DFT results

Formula; Symmetry; System; Functional; Remark; Result
δ-AuSn; P63/mmc; Ga_Au center, 12.5% Ga; PBEsol; -; electronic density of states near the Fermi level (within about 0.4 eV) 0.385 states/eV per atom
CaTeO4; Pbcn; -; HSE06; -; "calculated maximum gap around the Fermi energy 4.483 eV; calculated energy of the lowest unoccupied state relative to the highest occupied state 4.483 eV"
KNaPH; P3m1; (11-20) surface, 14.9 Å film; LDA; -; calculated energy gap 0.8 eV
Hf2ZrN4; Cmcm; neutral V_N center (next to 3 Hf and 2 Zr), 42-atom cell; HSE06; -; "calculated maximum gap around the Fermi energy 0.621 eV; calculated energy of the lowest unoccupied state relative to the highest occupied state 0.000 eV"
PaO2; Fm-3m; Zr substituting for Pa, 1 in 8; PBEsol; -; "unit-cell edge length a 5.357 Å; average distance from the impurity site to the 8 nearest atoms 2.273 Å; relative change in volume per atom -1.959 %"
Li2CoGeS4; Pc; P_S center (site 1 of 4), 1 in 16; SevenNet-l3i5 (machine-learned potential); -; ΔE_sub 1.3 eV
Rb2MgHF3; -; (100) slab, about 10 Å thick ({100} on the underlying tetragonal axes); WC; -; IP 4.4 eV
Au5Ag4Ge; P4/mmm; -; SevenNet-l3i5 (machine-learned potential); -; volume per atom 18 A^3/atom
PdPb2; I4/mcm; (100) surface, 10.3 Å film; HSE06; -; work function φ 3.9 eV
Zr3Ir2RhAl3; P31m; -; PBEsol; -; electronic density of states near the Fermi level (within about 0.4 eV) 0.573 states/eV per atom
Sc4AuSe3; P2/c; neutral Au vacancy, 32-atom cell; r2SCAN; -; "mean radial shift ⟨Δr⟩ of the defect's first neighbours (negative if inward) -0.013 Å; maximum displacement of a host atom from its unrelaxed position 0.064 Å"
GeO; Imm2; sheet, 4 layers; r2SCAN+rVV10; -; cleavage energy 0.1 J/m^2
HfAs; Cmcm; (010) surface, 9.7 Å film; HSE06; -; calculated energy gap 0.0 eV
CsNa2F3; Immm; (010) surface, 4.6 Å film; HSE12s; -; calculated energy gap 7.3 eV
Nb8Co; I4/mmm; -; HISS; -; calculated energy gap 0.0 eV
AgIn3Sb2Te2; P-4m2; neutral Sb_Ag center, 32-atom cell; r2SCAN; -; "mean radial shift ⟨Δr⟩ of the defect's first neighbours (negative if inward) 0.190 Å; maximum displacement of a host atom from its unrelaxed position 0.416 Å"
Sc4As3S; Cmmm; -; r2SCAN+SOC; -; calculated energy gap 0.0 eV
MnGa; R-3m; Pb_Ga center (site 2 of 3), 1 in 13; r2SCAN; doubtful; total magnetization of the cell 38.16 μB
RbAlSe2; C2/c; -; r2SCAN; -; formation energy from the elements -1.4 eV atom⁻¹
Mg4Pd2Sn5; P2/m; Ga_Sn center (site 2 of 3), 1 in 15; r2SCAN; doubtful: the k-mesh, or the interpolation on it, may be too coarse; "unit-cell edge length a 7.608 Å; b-axis lattice constant 3.310 Å; lattice parameter c 9.334 Å; average distance from the impurity site to the 12 nearest atoms 3.191 Å; relative change in volume per atom -1.113 %"
HfFe4Ge6; I-42m; -; HSE06; -; "calculated direct band gap 0.892 eV; hole effective mass (harmonic mean over directions) 1.046 m₀"
ordered Ta0.6Nb0.4N; P-6m2; neutral Ta_Nb center, 40-atom cell; vdW-DF; -; electronic density of states near the Fermi level (within about 0.4 eV) 0.107 states/eV per atom
CaTi3Bi4; Fmmm; Ta_Ti center (site 2 of 2), 1 in 12; r2SCAN; -; electronic density of states near the Fermi level (within about 0.4 eV) 0.424 states/eV per atom
SrSiO3; Pna21; Sb_Si center, 1 in 8; LDA; -; "total magnetization of the cell 1.003 μB; largest local spin magnetic moment μ_spin 0.232 μB"
Cu8In; I4/mmm; (100) surface, 7.8 Å film; LDA; -; work function φ 4.5 eV
Ti3In; Fm-3m; (110) surface, 6.9 Å film; v2-sregTM; -; "electronic density of states near the Fermi level (within about 0.2 eV) 1.093 states/eV per atom; spin polarisation near the Fermi level -7.81 %"
Sn2PtS2Se4; Cm; -; MACE-MPA-0+D3(BJ) (machine-learned potential); -; volume per atom 23 A^3/atom
K2NiF4-type Ca2SiO4; I4/mmm; Au substituting for Si, 1 in 5; RS-DDH; -; "calculated energy of the lowest unoccupied state relative to the highest occupied state 3.101 eV; total magnetization of the cell 1 μB; largest local spin magnetic moment μ_spin 0.468 μB"
La2Pt2Pd4B; I4/mmm; -; TASK; -; electronic density of states near the Fermi level (within about 0.4 eV) 0.310 states/eV per atom
MnAl5; P6322; -; HSE06; doubtful: it includes the strain energy of another functional's geometry; formation energy from the elements 0.2 eV atom⁻¹
monoclinic WP2; -; N_P center (6-fold site), 1 in 24; PBEsol; -; electronic density of states near the Fermi level (within about 0.4 eV) 0.314 states/eV per atom
SrLa2Ag; P4mm; Na_Sr center, 1 in 8; r2SCAN; -; ΔE_sub 0.5 eV